First-principles data

formula; case; functional; vacancy-mediated Mg migration barrier (MLIP) [eV]
spinel Y2MgSe4; ion: Mg, by: vacancy, directions: 1; a learned potential (on structures that it relaxed and DFT didn't); 0.39